* Sr2MgBiSb (No. 36), V_Sb center: DD-RSH-CAM (2+/+) double donor level above the valence band 0.38 eV, (2+/+) double donor level below the conduction band 0.86 eV, (+/0) donor level above the valence band 1.22 eV, (+/0) donor level below the conduction band 0.03 eV
* rhombohedral LaAlO3 (No. 167), Ca_La-H_i pair: PBE0 (+/0) donor level above the valence band 0.54 eV, (0/2-) transition level above the valence band 4.96 eV
* Sr4AlNbO8 (P21/c), W on Nb's site: r²SCAN with HSE06 band edges (+/0) donor level above the valence band 3.77 eV, (+/0) donor level below the conduction band 0.83 eV, (0/-) acceptor level above the valence band 4.22 eV, (0/-) acceptor level below the conduction band 0.39 eV
* RbNa2TmF6 (R3), Ho on Na's site, site 3a at 0 0 0.22: r²SCAN with HSE06 band edges (remark: 4f levels left out) (2+/+) double donor level above the valence band 6.94 eV, (2+/+) double donor level below the conduction band 1.58 eV, (+/0) donor level above the valence band 6.98 eV, (+/0) donor level below the conduction band 1.54 eV
* fergusonite LaNbO4 (C2/c), Cr on Nb's site: r²SCAN with HSE06 band edges (0/-) acceptor level above the valence band 2.97 eV, (0/-) acceptor level below the conduction band 2.39 eV, (-/2-) double acceptor level above the valence band 4.14 eV, (-/2-) double acceptor level below the conduction band 1.23 eV
* marcasite FeS2, Br_S center: HSE06 (+/0) donor level above the valence band 1.24 eV, (+/0) donor level below the conduction band 1.00 eV, (0/-) acceptor level above the valence band 2.04 eV, (0/-) acceptor level below the conduction band 0.20 eV
* Ga3O3(PO4) (No. 160), O_i center: r²SCAN with HSE06 band edges (2+/+) double donor level above the valence band 0.57 eV
* InGaAlSb3 (No. 44), V_In center: DD-RSH-CAM (2-/3-) triple acceptor level above the valence band 0.76 eV, (2-/3-) triple acceptor level below the conduction band 0.28 eV